Compound & Symmetry & Case & Method & Remark & Result & experimental value \\
\hline
alpha-cristobalite silicon(IV) oxide & - & - & GGA-PBE & - & calculated band gap 5.5 eV & SiO2 (phase not stated): band gap 9.0 eV (300 K) \\
SnC & P3m1 & - & GGA-PBEsol & - & reciprocal of the direction-averaged inverse hole effective mass 0.205 m0 & - \\
Co$_{5}$AlSi$_{2}$ & No. 55 & - & GGA-PBE & - & unit-cell edge length a 4.849 angstrom; b lattice parameter 9.457 angstrom; lattice parameter c 3.789 angstrom & - \\
Nb$_{3}$Mo$_{3}$C$_{4}$ & No. 99 & at 5 GPa & r²SCAN & - & change in cell volume -1.758 % & - \\
trigermanium tetranitride & No. 227 & on the lattice of Si3N4 & GGA-PBE & - & electron band mass 0.36 m0 & - \\
LiAgFeTe$_{2}$ & No. 12 & - & PET-OMat-S (machine-learned potential) & not the ground state & V/N 27 Å^3/atom & - \\
SnGeSi4 & Imm2 & - & HSE06 & - & calculated band gap 0.9 eV & - \\
Ag$_{2}$MgHgAs$_{2}$S$_{6}$ & No. 1 & +0.75% uniaxial strain along [100] & r²SCAN & - & distance from sulfur to the furthest atom in its first coordination sphere 2.890 angstrom; average transverse strain -0.240 % & - \\